Computed values

Within r²SCAN, Ga2ZnMg6 (Immm) is found to have a bare Drude plasma energy of 5.39 eV, a lowest principal unscreened plasma frequency of 5.10 eV, a lowest plasmon energy of 1.90 eV, a width of the transparent region above the plasmon frequency of 0.00 eV, an absorptance averaged over the solar spectrum in the opaque limit of 30 % and a T_lum (film thickness 10 nm) of 25 %.
Ag3BaTe3 (P63/m) was studied in r2SCAN+rVV10, where its bare Drude plasma energy equals 1.88 eV, its lowest principal unscreened plasma frequency equals 1.55 eV, its lowest plasmon energy equals 1.59 eV, its width of the transparent region above the plasmon frequency equals 0.00 eV, its absorptance averaged over the solar spectrum in the opaque limit equals 73 % and its T_lum (film thickness 10 nm) equals 80 %.
Within r²SCAN, Sn2RuSc6 (P-62m) is found to have a bare Drude plasma energy of 1.78 eV, a lowest principal unscreened plasma frequency of 1.34 eV, a lowest plasmon energy of 14.04 eV, an absorptance averaged over the solar spectrum in the opaque limit of 49 %, a T_lum (film thickness 10 nm) of 29 % and a width of the energy range where the principal components of Re ε differ in sign of 0.00 eV.
MgZn10In (Pmmm) was studied in r²SCAN, where its bare Drude plasma energy equals 7.32 eV, its lowest principal unscreened plasma frequency equals 7.06 eV, its lowest plasmon energy equals 11.69 eV, its negative of the ratio of the real to the imaginary part of the permittivity at 633 nm equals 1.1, its absorptance averaged over the solar spectrum in the opaque limit equals 16 % and its T_lum (film thickness 10 nm) equals 12 %.
RhLa2 (Pnma) was studied in r²SCAN, where its bare Drude plasma energy equals 2.83 eV, its lowest principal unscreened plasma frequency equals 2.69 eV, its lowest plasmon energy equals 10.21 eV, its absorptance averaged over the solar spectrum in the opaque limit equals 46 %, its T_lum (film thickness 10 nm) equals 24 % and its width of the energy range where the principal components of Re ε differ in sign equals 0.00 eV.
HgDy (Pm-3m) was studied in r²SCAN, where its bare Drude plasma energy equals 4.76 eV, its lowest plasmon energy equals 7.35 eV, its absorptance averaged over the solar spectrum in the opaque limit equals 45 %, its T_lum (film thickness 10 nm) equals 27 % and its avg. Im ε_inter for λ from 800 to 2500 nm equals 17.
Within r²SCAN, Ga3Pt3Mg (R-3) is found to have a bare Drude plasma energy of 3.49 eV, a lowest principal unscreened plasma frequency of 3.22 eV, a lowest plasmon energy of 14.99 eV, an absorptance averaged over the solar spectrum in the opaque limit of 42 %, a T_lum (film thickness 10 nm) of 19 % and a width of the energy range where the principal components of Re ε differ in sign of 0.00 eV.
AuGeSe (Pca21) was studied in r²SCAN, where its bare Drude plasma energy equals 3.36 eV, its lowest principal unscreened plasma frequency equals 2.86 eV, its lowest plasmon energy equals 17.10 eV, its absorptance averaged over the solar spectrum in the opaque limit equals 48 %, its T_lum (film thickness 10 nm) equals 22 % and its width of the energy range where the principal components of Re ε differ in sign equals 0.00 eV.
Within r²SCAN, Ca3PtAg2 (Cmmm) is found to have a bare Drude plasma energy of 5.22 eV, a lowest principal unscreened plasma frequency of 5.08 eV, a lowest plasmon energy of 10.60 eV, a negative of the ratio of the real to the imaginary part of the permittivity at 633 nm of 1.1, an absorptance averaged over the solar spectrum in the opaque limit of 33 % and a T_lum (film thickness 10 nm) of 46 %.
PtYSi3 (P2/m) was studied in r²SCAN, where its bare Drude plasma energy equals 3.93 eV, its lowest principal unscreened plasma frequency equals 2.41 eV, its lowest plasmon energy equals 17.79 eV, its absorptance averaged over the solar spectrum in the opaque limit equals 47 %, its T_lum (film thickness 10 nm) equals 29 % and its width of the energy range where the principal components of Re ε differ in sign equals 0.00 eV.
Zn6Au2Sr (P4/mmm) was studied in r²SCAN, where its bare Drude plasma energy equals 7.08 eV, its lowest principal unscreened plasma frequency equals 5.42 eV, its lowest plasmon energy equals 10.30 eV, its negative of the ratio of the real to the imaginary part of the permittivity at 633 nm equals 0.43, its absorptance averaged over the solar spectrum in the opaque limit equals 23 % and its T_lum (film thickness 10 nm) equals 15 %.
Ag12GaSn3 (P4/mmm) was studied in r²SCAN, where its bare Drude plasma energy equals 7.42 eV, its lowest principal unscreened plasma frequency equals 6.90 eV, its negative of the ratio of the real to the imaginary part of the permittivity at 633 nm equals 2.9, its absorptance averaged over the solar spectrum in the opaque limit equals 19 %, its T_lum (film thickness 10 nm) equals 43 % and its width of the energy range where the principal components of Re ε differ in sign equals 0.00 eV.
Within r²SCAN, Ir6ScY5 (Cmmm) is found to have a bare Drude plasma energy of 5.16 eV, a lowest principal unscreened plasma frequency of 4.55 eV, a lowest plasmon energy of 11.19 eV, a negative of the ratio of the real to the imaginary part of the permittivity at 633 nm of 0.91, an absorptance averaged over the solar spectrum in the opaque limit of 36 % and a T_lum (film thickness 10 nm) of 47 %.
Mo2IrB2 (Immm) was studied in r²SCAN, where its bare Drude plasma energy equals 4.82 eV, its lowest principal unscreened plasma frequency equals 4.08 eV, its negative of the ratio of the real to the imaginary part of the permittivity at 633 nm equals 0.06, its absorptance averaged over the solar spectrum in the opaque limit equals 37 %, its T_lum (film thickness 10 nm) equals 16 % and its width of the energy range where the principal components of Re ε differ in sign equals 0.00 eV.
Within r²SCAN, Y6N5 (C2/m) is found to have a bare Drude plasma energy of 2.98 eV, a lowest principal unscreened plasma frequency of 2.85 eV, a lowest plasmon energy of 12.67 eV, an absorptance averaged over the solar spectrum in the opaque limit of 69 %, a T_lum (film thickness 10 nm) of 68 % and a width of the energy range where the principal components of Re ε differ in sign of 0.00 eV.
Within r²SCAN, Mo8P5 (Pm) is found to have a bare Drude plasma energy of 2.93 eV, a lowest principal unscreened plasma frequency of 1.72 eV, a lowest plasmon energy of 23.62 eV, an absorptance averaged over the solar spectrum in the opaque limit of 41 %, a T_lum (film thickness 10 nm) of 19 % and a width of the energy range where the principal components of Re ε differ in sign of 0.00 eV.
Within r²SCAN, CoFeSi (P-62m) is found to have a bare Drude plasma energy of 2.47 eV, a lowest plasmon energy of 20.82 eV, an absorptance averaged over the solar spectrum in the opaque limit of 43 %, a T_lum (film thickness 10 nm) of 23 %, a width of the energy range where the principal components of Re ε differ in sign of 0.00 eV and an avg. Im ε_inter for λ from 800 to 2500 nm of 39.
Rh6CoFe (P4/mmm) was studied in r²SCAN, where its bare Drude plasma energy equals 6.19 eV, its lowest principal unscreened plasma frequency equals 6.01 eV, its lowest plasmon energy equals 8.82 eV, its negative of the ratio of the real to the imaginary part of the permittivity at 633 nm equals 0.63, its absorptance averaged over the solar spectrum in the opaque limit equals 23 % and its T_lum (film thickness 10 nm) equals 11 %.
Zn2Au2Ag (C2/m) was studied in r²SCAN, where its bare Drude plasma energy equals 8.23 eV, its lowest principal unscreened plasma frequency equals 7.26 eV, its negative of the ratio of the real to the imaginary part of the permittivity at 633 nm equals 1.6, its absorptance averaged over the solar spectrum in the opaque limit equals 20 %, its T_lum (film thickness 10 nm) equals 32 % and its width of the energy range where the principal components of Re ε differ in sign equals 0.00 eV.
Within r²SCAN, Ti2Cu2Zn (I4/mmm) is found to have a bare Drude plasma energy of 4.71 eV, a lowest principal unscreened plasma frequency of 4.30 eV, a lowest plasmon energy of 14.17 eV, a negative of the ratio of the real to the imaginary part of the permittivity at 633 nm of 0.26, an absorptance averaged over the solar spectrum in the opaque limit of 38 % and a T_lum (film thickness 10 nm) of 18 %.
Within r²SCAN, Ga5Pd3Ca (Cmcm) is found to have a bare Drude plasma energy of 4.22 eV, a lowest principal unscreened plasma frequency of 2.80 eV, a lowest plasmon energy of 13.75 eV, a negative of the ratio of the real to the imaginary part of the permittivity at 633 nm of 0.56, an absorptance averaged over the solar spectrum in the opaque limit of 35 % and a T_lum (film thickness 10 nm) of 30 %.
Within r²SCAN, Ca2Ni3IrGa4 (P-4m2) is found to have a bare Drude plasma energy of 4.21 eV, a lowest principal unscreened plasma frequency of 3.51 eV, a lowest plasmon energy of 13.83 eV, a negative of the ratio of the real to the imaginary part of the permittivity at 633 nm of 0.68, an absorptance averaged over the solar spectrum in the opaque limit of 33 % and a T_lum (film thickness 10 nm) of 30 %.
tetratin triphosphide (Sn4P3) (R-3m) was studied in r²SCAN, where its bare Drude plasma energy equals 4.72 eV, its lowest principal unscreened plasma frequency equals 3.60 eV, its lowest plasmon energy equals 15.94 eV, its negative of the ratio of the real to the imaginary part of the permittivity at 633 nm equals 0.23, its absorptance averaged over the solar spectrum in the opaque limit equals 33 % and its T_lum (film thickness 10 nm) equals 9 %.
Al3GaAg4Sr2 (P-4m2) was studied in r²SCAN, where its bare Drude plasma energy equals 5.41 eV, its lowest principal unscreened plasma frequency equals 4.36 eV, its lowest plasmon energy equals 9.95 eV, its negative of the ratio of the real to the imaginary part of the permittivity at 633 nm equals 1.3, its absorptance averaged over the solar spectrum in the opaque limit equals 25 % and its T_lum (film thickness 10 nm) equals 36 %.
Within r²SCAN, Ru3Si (P4/mmm) is found to have a bare Drude plasma energy of 5.91 eV, a negative of the ratio of the real to the imaginary part of the permittivity at 633 nm of 0.37, an absorptance averaged over the solar spectrum in the opaque limit of 32 %, a T_lum (film thickness 10 nm) of 17 % and an avg. Im ε_inter for λ from 800 to 2500 nm of 59.
Within r²SCAN, Sn2Pt4SrBa (P-6m2) is found to have a bare Drude plasma energy of 5.71 eV, a lowest principal unscreened plasma frequency of 1.65 eV, a lowest plasmon energy of 11.33 eV, a negative of the ratio of the real to the imaginary part of the permittivity at 633 nm of 0.59, an absorptance averaged over the solar spectrum in the opaque limit of 39 % and a T_lum (film thickness 10 nm) of 49 %.
V4KO10 (Cmcm) was studied in r2SCAN+U, where its bare Drude plasma energy equals 0.93 eV, its lowest principal unscreened plasma frequency equals 0.01 eV, its lowest plasmon energy equals 0.70 eV, its interband transition threshold equals 1.83 eV, its width of the transparent region above the plasmon frequency equals 1.13 eV and its absorptance averaged over the solar spectrum in the opaque limit equals 82 %.
Within r²SCAN, NbTi2Ge (P4/mmm) is found to have a bare Drude plasma energy of 4.30 eV, a lowest principal unscreened plasma frequency of 4.15 eV, a lowest plasmon energy of 18.93 eV, a negative of the ratio of the real to the imaginary part of the permittivity at 633 nm of 0.02, an absorptance averaged over the solar spectrum in the opaque limit of 40 % and a T_lum (film thickness 10 nm) of 18 %.
alpha-gadolinium was studied in r²SCAN, where its bare Drude plasma energy equals 3.04 eV, its lowest principal unscreened plasma frequency equals 2.87 eV, its lowest plasmon energy equals 11.65 eV, its negative of the ratio of the real to the imaginary part of the permittivity at 633 nm equals 0.21, its absorptance averaged over the solar spectrum in the opaque limit equals 44 % and its T_lum (film thickness 10 nm) equals 29 %.
Sc6IrIn5 (Immm) was studied in r²SCAN, where its bare Drude plasma energy equals 2.83 eV, its lowest principal unscreened plasma frequency equals 2.64 eV, its lowest plasmon energy equals 12.96 eV, its absorptance averaged over the solar spectrum in the opaque limit equals 46 %, its T_lum (film thickness 10 nm) equals 25 % and its width of the energy range where the principal components of Re ε differ in sign equals 0.00 eV.
Ga7Ni4Ca3 (C2/m) was studied in r²SCAN, where its bare Drude plasma energy equals 3.80 eV, its lowest principal unscreened plasma frequency equals 2.91 eV, its lowest plasmon energy equals 13.67 eV, its negative of the ratio of the real to the imaginary part of the permittivity at 633 nm equals 0.40, its absorptance averaged over the solar spectrum in the opaque limit equals 35 % and its T_lum (film thickness 10 nm) equals 24 %.
Within r²SCAN, Ga2IrRuY (I-4m2) is found to have a bare Drude plasma energy of 2.40 eV, a lowest principal unscreened plasma frequency of 1.94 eV, a lowest plasmon energy of 15.96 eV, an absorptance averaged over the solar spectrum in the opaque limit of 45 %, a T_lum (film thickness 10 nm) of 28 % and a width of the energy range where the principal components of Re ε differ in sign of 0.00 eV.